ZnPb2Se3 (Cc, no. 9) by DFT-r2SCAN -> mean electron effective mass 0.47 electron masses
Ti2Al (P63/mmc) by DFT-HSE06 (remark: without LO-TO splitting) -> highest zone-center phonon frequency 369 cm⁻¹
Hf3VCN3 (I4mm) by DFT-HSE06 (remark: not the ground state; doubtful: it includes the strain energy of another functional's geometry) -> formation energy -1.57 eV per atom
Ni4AgNb (F-43m, no. 216) by DFT-HSE06 -> density of states within about 0.4 eV of the Fermi level 0.486 states/eV per atom, shear modulus (Hill average) 83.14 GPa, Young's modulus (Hill average) 220.2 GPa, elastic constant C11 305.9 GPa, elastic constant C12 160.9 GPa, elastic constant C44 91.11 GPa
AlIn2Y2N5 (R-3m, no. 166) by DFT-PBEsol -> volume 12.4 Å³ per atom
1T-NbSe2 (P-3m1), +1.5% uniaxial strain along [1-100] by rVV10 -> lowest optical phonon at the zone centre (negative if imaginary) 139.9 cm⁻¹
PtSnHfSe6 (R3, no. 146) by HSE06+D3(BJ) -> calculated smallest direct gap 1.767 eV
AgYSSe (R-3m, no. 166) by r²SCAN+SOC -> formation energy -1.47 eV per atom
BiTlMgCl6 (P312, no. 149) by rVV10+SOC (remark: doubtful: it relaxed to a cell whose proportions differ from the given one's by over 8%) -> volume 30.2 Å³ per atom
Pb3BaF8 (Pm-3m, no. 221) by DFT-HSE06 -> formation energy -2.80 eV per atom
Bi4MgO8 (P-1, no. 2) by MACE-MPA-0 (machine-learned potential) -> volume 15.9 Å³ per atom
Th4N4BrCl3 (I4mm, no. 107) by r²SCAN+SOC -> calculated band gap 2.88 eV